DFT results

With HSE06 ΔSCF, we obtain for an O atom (bonded to 1 Si at 1.58 Å and 1 Ga at 1.81 Å with an angle of 133°; 2.9 Å from the defect's centre; 3.2 Å into the amorphous SiO2 from the interface at the N face (000-1) of GaN) at interstitial H (charge -1; 4.0 Å into the amorphous SiO2 from the interface at the N face (000-1) of GaN) in a stack of SiO2/GaN (polar faces) (remark: atoms' shifts narrowly missed their lab check; one small model of the interface; atoms move off their sites; not converged with the cell's size) an EB(O 1s, with defect) − EB(O 1s, same atom without defect) of -0.59 eV.
Calculations on a surface O atom (bonded to 2 Al, and to Ir of the adsorbate; accepting an H bond from O; 0.1 Å below the adsorbate-free surface's top heavy atom) beside the adsorbed product of the step O-H* + Ir(acac)3 → O-Ir(acac)2* + Hacac on hydroxylated (0001) surface of α-Al2O3 with a bridging OH density of 15.3 nm⁻² (θ = 0.73 nm⁻²) with PBEsol ΔSCF on r2SCAN+rVV10 geometries (remark: its lab check passed, but had no case like this; the product may have lower forms) yield an O 1s binding energy shift relative to the substrate peak of -0.50 eV.
Calculations on an O atom (neighbours Ga at 1.89 Å (which has 4 O), Ga at 1.97 Å (4 O), In at 2.23 Å (6 O), In at 2.43 Å (5 O); 3.97 Å from the defect) at an O vacancy (charge +2; the missing O was bonded to 2 In and 2 Ga; nearest metals Ga at 2.0 Å, Ga at 2.1 Å, In at 2.6 Å, In at 2.7 Å and In at 3.6 Å) in amorphous In-Ga-O with In:Ga = 3:1 with HSE06 ΔSCF on r2SCAN geometries (remark: not checked against measurements; a learned potential made the glass; without the cell's charged background, about 0.2 eV higher per unit of positive charge) yield an O 1s BE shift vs. mean O BE of the defect-free film of 1.08 eV.
With HSE06 ΔSCF on r2SCAN geometries, we obtain for an O atom (neighbours Zn at 2.09 Å (which has 4 O), In at 2.19 Å (5 O), In at 2.25 Å (5 O), In at 2.31 Å (4 O); 2.42 Å from the defect) at an O vacancy holding one H (charge -1; as H on metal; the missing O was bonded to 2 In and 2 Zn; nearest metals Zn at 1.8 Å, Zn at 1.9 Å, In at 2.1 Å, In at 2.6 Å and Zn at 3.7 Å) in amorphous In-Ga-Zn oxide (In:Ga:Zn = 3:1:1) (remark: not checked against measurements; a learned potential made the glass; it may ionize in a larger cell; metals trap two of the electrons, and in HSE06 such forms are almost never as stable as charge +1; without the cell's charged background, about 0.2 eV higher per unit of positive charge) an O 1s BE shift vs. mean O BE of the defect-free film of -0.46 eV.
With PBEsol ΔSCF on HSE06 geometries, we obtain for an O atom (bonded to 1 Si at 1.61 Å, 1 Zr at 2.16 Å and 1 Hf at 2.60 Å; 3.0 Å from the defect's centre; 0.3 Å into the amorphous SiO2 from the interface) at an O vacancy with added Cl (charge -1; 0.6 Å into the orthorhombic Hf0.5Zr0.5O2 from the interface) in a stack of orthorhombic Hf0.5Zr0.5O2(100)/amorphous SiO2 stack (remark: atoms' shifts narrowly missed their lab check; one small model of the interface; the alloy is an ordered stand-in; includes this model's interface dipole) an O 1s BE shift with respect to the mean line of pristine o-Hf0.5Zr0.5O2 of 0.18 eV, an initial-state part of the O 1s shift relative to the mean line inside the orthorhombic Hf0.5Zr0.5O2 without the defect of -0.43 eV and an O 1s final-state shift relative to the mean line of the defect-free orthorhombic Hf0.5Zr0.5O2 interior of 0.61 eV.
Calculations on an O atom (bonded to 2 Al at 1.83 to 1.85 Å and 2 In at 2.26 to 2.34 Å; 4.0 Å from the defect's centre; at the interface) at an O vacancy with 2 N in place of 2 O beside it (charge +4; 0.9 Å into the amorphous Al2O3 from the interface) in a stack of bixbyite In2O3(001) capped with amorphous Al2O3 with r2SCAN ΔSCF on HSE06 geometries (remark: atoms' shifts narrowly missed their lab check; one small model of the interface; includes a wider rearrangement of the stack; atoms move off their sites) yield an EB(O 1s, with defect) − EB(O 1s, same atom without defect) of 1.67 eV.
With r2SCAN ΔSCF, we obtain for Hf_Zr-H_i in baddeleyite (ZrO2) (charge +1, atom: O with 1 H at 0.98 Å, 1 Hf at 2.18 Å, 2 Zr at 2.22 to 2.31 Å and 1 O at 2.60 Å, 1.0 Å from the defect) (remark: such values missed their lab check) a ΔEB(O 1s) relative to the same site in the perfect lattice of 2.45 eV, an O 1s BE shift referenced to the mean over O sites in the pristine host of 2.23 eV, an initial-state component of the oxygen 1s XPS chemical shift, referenced to the same crystallographic site in the defect-free host of 1.64 eV and a screening contribution to the O 1s binding-energy shift with respect to the corresponding site in the pristine crystal of 0.81 eV.
With HSE06 ΔSCF, we obtain for an O atom (bonded to 2 Zn at 2.04 to 2.12 Å, 1 Hf at 2.06 Å and 1 In at 2.34 Å; 2.3 Å from the defect's centre; 1.0 Å into the amorphous InGaZn4O7 from the interface) at an O vacancy (charge 0; 0.6 Å into the amorphous InGaZn4O7 from the interface) in a stack of non-crystalline HfO2 layer over a non-crystalline InGaZn4O7 underlayer (remark: atoms' shifts narrowly missed their lab check; one small model of the interface) an EB(O 1s, with defect) − EB(O 1s, same atom without defect) of 0.31 eV.